Simulation summary

Crystal & Case & Method & Remark & Result \\
\hline
Si(110), with one H on each top Si atom & etch step (*Si)(*SiH)2SiH + HF(g) + H2O(g) → (*Si)(*SiH)2SiF + H2(g) + H2O(g) (HF replacing H, with H2O as the proton's relay), 1.25 nm² cell & r2SCAN+rVV10 & its k-points omit Γ, so the gap may be too wide & highest occupied level of the slab (before the step, relative to vacuum) -5.31 eV; lowest unoccupied level of the slab (before the step, relative to vacuum) -3.23 eV; highest occupied level of the slab (after the step, with any gaseous product gone, relative to vacuum) -5.45 eV \\
β-Si$_{3}$N$_{4}$(0001) with 6.0 × 10¹⁴ OH/cm² and 6.0 × 10¹⁴ NH/cm² & etch step (*N)2(*NH)Si(OH) + HF(g) → (*N)(*NH)SiF(OH) + *NH (HF breaking the Si-N back bond (to *N)), 1.50 nm² slab model & r2SCAN+rVV10 & one edge is a state of the slab's back; the surface is metastable, as it has a lower form & highest occupied level of the slab (before the step, relative to vacuum) -6.62 eV; lowest unoccupied level of the slab (before the step, relative to vacuum) -1.99 eV \\
α-cristobalite SiO2(101) with 4.9 single silanols per nm² & etch step (*NH)(*O)2SiF + H2O(g) → (*NH)(*O)SiF(OH) + *OH (H2O breaking the Si-O back bond; NH in place of one of the site's O neighbours), 1.63 nm² cell & r2SCAN+rVV10 & - & highest occupied level of the slab (before the step, relative to vacuum) -7.45 eV; lowest unoccupied level of the slab (before the step, relative to vacuum) -1.46 eV; change in the cell's outward dipole (at the transition state, from the surface before the step) 0.09 e Å \\
amorphous HfO$_{2}$ with 6.7 OH per 100 Å² of surface & full inhibitor layer of pyridine (bound by pyridine → pyridine*), 1.7 molecules per nm² in a 1.19 nm² surface cell & r2SCAN+rVV10 & one more molecule would fit; one patch of a glass that a learned potential made; this layer may not form & highest occupied level of the slab (relative to vacuum) -4.49 eV; lowest unoccupied level of the slab (relative to vacuum) -1.83 eV \\